DFT (r2SCAN) predicts that orthorhombic Pb$_2$CuF$_6$ [Cmce, #64] has a mean atomic volume of 13.7 Å3/atom.
DFT-PBEsol predicts that BiHfTaO6 [Pna21] has an enthalpy of formation of -2.69 eV per atom.
DFT (r2SCAN) gives BaGd2PdO5 [P4/mbm] an enthalpy of formation of -2.90 eV per atom.
DFT-PBE gives tetragonal La$_2$TmMg [P4/mmm, #123] a shear modulus of 15 GPa and an E-modulus of 39 GPa.
DFT (r2SCAN) predicts that cubic Ni$_4$Cu$_3$Al$_9$ [Pm-3m, #221] has a mean atomic volume of 12.6 Å3/atom.
hybrid DFT (HSE06) predicts that trigonal CsLuO$_2$ [P-3m1, #164] has a net magnetic moment μ of 0.00 μ_B/atom.
DFT (r2SCAN) gives trigonal CrVS$_3$ [P-31c, #163] (remark: the magnetic order is undecided) a net magnetic moment μ of 0.60 μ_B/atom.
r²SCAN+U predicts that LiMnCl3 [R-3] has a mass density of 2.70 g cm⁻³ and an energy above the lowest-energy combination of other phases of 13 meV per atom.